Calculated properties

We ran optB86b-vdW on YAu2Ga2 in P4/nmm (remark: doubtful: it includes the strain energy of another functional's geometry) and found that its heat of formation is -0.62 eV atom⁻¹.
We ran r2SCAN meta-GGA on the (11-20) facet of NiAgCu2 in R3m, No. 160 (5.3 Å thick) and found that its magnetization M is 0.15 μB/atom.
When the (100) facet of CaRuCoSi2 in I-4m2, No. 119 (10.0 Å thick) is calculated with WC, the electronic DOS in a window of about ±0.2 eV centered on the Fermi energy is 0.645 states/eV per atom.
When the (100) facet of Ca6ZnGa in I4/mmm, No. 139 (5.2 Å thick) is calculated with r2SCAN meta-GGA, the mean nearest-neighbour distance is 3.237 Å, the z_max − z_min of the slab's atomic positions is 2.699 Å and the minimum atomic pair distance r_min is 3.056 Å.
When SrTl2SnCl6 in R3, No. 146 is calculated with HSE06 hybrid DFT, the cell length a is 7.803 Å and the c is 19.40 Å.
We ran v2-sregTM on Nb6WIr in Amm2, No. 38 and found that its electronic DOS in a window of about ±0.4 eV centered on the Fermi energy is 0.691 states/eV per atom.
We ran DFT (PBEsol) on PdGeBi in C2/m, No. 12 (remark: without LO-TO splitting) and found that its maximum zone-center phonon frequency (no LO-TO splitting) is 231 cm-1.
When a neutral vacancy on the Mg sublattice (next to 2 Al and 10 Mg) in Mg14CuAl in P-6m2, No. 187 (48-atom supercell) is calculated with r2SCAN meta-GGA, the electronic DOS in a window of about ±0.4 eV centered on the Fermi energy is 0.335 states/eV per atom.
We ran DFT (PBEsol) on a neutral vacancy on the Ga sublattice in Mn3Zn2Ga2 in C2/m, No. 12 (28-atom host supercell, chemical potentials taken from the elemental phases) and found that its E_f is 2.20 eV.
When a Cu substitutional on Ti in geikielite (magnesium titanium trioxide) (dopant: Cu, 12.5%) is calculated with DFT (PBEsol), the net spin magnetic moment per cell is 1 Bohr magnetons and the maximum spin magnetic moment on a single atom is 0.433 Bohr magnetons.
We ran HISS on the (110) facet of LiBa2RuO6 in Fm-3m, No. 225 (5.6 Å thick) and found that its magnetization M is 0.10 μB/atom.
We ran rev-vdW-DF2 on ZrCrB in P4/nmm, No. 129 and found that its electronic DOS in a window of about ±0.2 eV centered on the Fermi energy is 0.642 states/eV per atom.
When Pd4AuSn in C2/m, No. 12 is calculated with r2SCAN-L (remark: doubtful: it includes the strain energy of another functional's geometry), the heat of formation is -0.31 eV atom⁻¹.
We ran DFT (PBEsol) on Nb3W2Mo3 in P-1, No. 2 (remark: doubtful: it relaxed to a cell whose proportions differ from the given one's by over 8%) and found that its electronic DOS in a window of about ±0.2 eV centered on the Fermi energy is 0.467 states/eV per atom, its Hill-averaged shear modulus G_H is 111.7 GPa, its Young's modulus E in the Hill approximation is 292.3 GPa, its VRH Poisson's ratio is 0.308, its polycrystalline P-wave velocity is 5.791 km/s and its polycrystalline shear wave velocity is 3.049 km/s.
When the (100) facet of K2PdS2 in Pbam, No. 55 (10.2 Å thick) is calculated with HSE06 hybrid DFT, the mean nearest-neighbour distance is 2.653 Å, the z_max − z_min of the slab's atomic positions is 9.274 Å and the minimum atomic pair distance r_min is 2.344 Å.
We ran SG4 on W substituting for Cd in chalcopyrite CdSiAs2 in I-42d (1 in 8) and found that its energy of substitution is 3.38 eV.
When a S substitutional on Te in PbCdSeTe in R3m, No. 160 (sublattice concentration 1/7) is calculated with PET-OMAD-S (machine-learned potential), the energy of substitution is -0.27 eV.
We ran DFT-LDA on a two-dimensional crystal of AsNbO4 in P-1, No. 2 (1 layer thick) (remark: doubtful: it includes the strain energy of another functional's geometry) and found that its heat of formation is -2.25 eV atom⁻¹.
When the (101) surface of Sc3CoCu2 in P4/mmm (9.0 Å film) is calculated with DFT-LDA, the electronic DOS in a window of about ±0.2 eV centered on the Fermi energy is 1.038 states/eV per atom and the maximum spin magnetic moment on a single atom is 0.000 Bohr magnetons.
When the (100) facet of Rh3NiB2 in C2/m, No. 12 (16.4 Å thick) is calculated with PET-OMat-S (machine-learned potential), the E_surf is 1.91 J/m².
When Cu2FeSiSe4 in Fmm2, No. 42 is calculated with SOGGA11 (remark: not the ground state), the magnetization M is 0.50 μB/atom.
When NpBr3 in P63/m is calculated with r2SCAN meta-GGA, the maximum spin magnetic moment on a single atom is 3.969 Bohr magnetons.
We ran PET-MAD-S 1.6 (machine-learned potential) on a neutral Mg-on-Sn antisite in Mg5Sn2 in C2/c (28-atom cell, Mg-rich) and found that its E_f is 0.32 eV.
When the (110) facet of Mg4Rh5Ge in P4/mmm, No. 123 (8.6 Å thick) is calculated with DFT (PBEsol), the work function φ is 4.40 eV.
As measured, ZnTe (cubic, F-43m) has a band gap of 2.2 eV (298 K). We ran optB88-vdW on zinc telluride in P4/nmm, No. 129 and found that its calculated band gap is 0.39 eV.
When the (110) facet of MgScZr2 in P4mm, No. 99 (4.5 Å thick) is calculated with r2SCAN+SOC, the electronic DOS in a window of about ±0.2 eV centered on the Fermi energy is 1.234 states/eV per atom.
When a Hf substitutional on Rh in CsCl-type RhIn (sublattice concentration 1/16) is calculated with PET-OMAD-S (machine-learned potential), the energy of substitution is 1.26 eV.
We ran BEEF-vdW on ZrTi2Co2Si3 in Cmcm, No. 63 (remark: doubtful: it includes the strain energy of another functional's geometry) and found that its mixing energy relative to Zr3Co2Si3 and Ti3Co2Si3 in the Cmcm structure is 6.901 meV/atom.
We ran r2SCAN+D3(BJ)-ATM on a Te substitutional on I in AlSeI in C2/m, No. 12 (sublattice concentration 1/12) and found that its net spin magnetic moment per cell is 1 Bohr magnetons and its maximum spin magnetic moment on a single atom is 0.403 Bohr magnetons.
We ran DFT (PBEsol) on a neutral vacancy on the Rh sublattice in Zr3IrRh2Zn3 in P31m, No. 157 (27-atom host supercell, chemical potentials taken from the elemental phases) and found that its E_f is 2.57 eV.
We ran vdW-DF on Ba3ScO in Pm-3m, No. 221 and found that its VRH Poisson's ratio is 0.356, its polycrystalline P-wave velocity is 3.187 km/s, its polycrystalline shear wave velocity is 1.509 km/s and its Debye temperature derived from elastic moduli is 153.4 K.
When a neutral vacancy on the Co sublattice in MnCoAl2 in Fm-3m, No. 225 (32-atom host supercell, chemical potentials taken from the elemental phases) is calculated with r2SCAN meta-GGA, the E_f is 1.94 eV.